| Compound | Functional | Remark | Result |
|---|---|---|---|
| hexagonal NbB2(0001)/cubic InP(111)B stack | r²SCAN+rVV10 | - | shortest interatomic distance across the interface 2.49 Å; potential step due to the interface dipole -0.534 eV |
| hexagonal MnTe(10-10) covered by face-centered cubic Au(111), lattice match 2 | r²SCAN+rVV10 with HSE06 band edges | this method failed a lab check: a barrier's change between two metals on one substrate | ΦBn 0.890 eV; ΦBp 0.175 eV |
| orthorhombic SiSe2(010)/cubic CdS(110) heterostructure, lattice match 2 | r²SCAN+rVV10 with HSE06 band edges | - | ΔEv (SiSe2 relative to CdS) 0.0647 eV; ΔEc (SiSe2 relative to CdS) 0.611 eV |
| Zn0.3125Cd0.6875Se/Zn0.25Cd0.4375Mg0.3125S0.375Se0.625 on CdS(001) | HSE06+SOC | - | ΔEc (Zn0.25Cd0.4375Mg0.3125S0.375Se0.625 relative to Zn0.3125Cd0.6875Se) 0.360 eV; ΔEv (Zn0.3125Cd0.6875Se relative to Zn0.25Cd0.4375Mg0.3125S0.375Se0.625) 0.462 eV; calculated band gap of Zn0.3125Cd0.6875Se 1.55 eV; calculated band gap of Zn0.25Cd0.4375Mg0.3125S0.375Se0.625 2.37 eV |
| cubic LaMg(110)/rhombohedral InSe(0001) stack, lattice match 2 | r²SCAN+rVV10 | - | shortest interatomic distance across the interface 2.46 Å; potential step due to the interface dipole -1.85 eV |
| cubic NbO(100)/cubic YSb(100) stack | r²SCAN+rVV10 | - | ideal work of separation 2.58 J m-2; shortest interatomic distance across the interface 2.47 Å; interfacial contact potential -0.762 eV |
| tetragonal AgAuF4(100)/tetragonal Cu2CdSnS4(001) heterostructure | r²SCAN+rVV10 with HSE06 band edges | - | ΔEv (AgAuF4 relative to Cu2CdSnS4) -1.28 eV; ΔEc (AgAuF4 relative to Cu2CdSnS4) -0.0509 eV |
| Fm-3m Pt(100) on Immm RbO(011) | r²SCAN+rVV10 | this method failed a lab check: work of separation | ideal work of separation 0.791 J m-2 |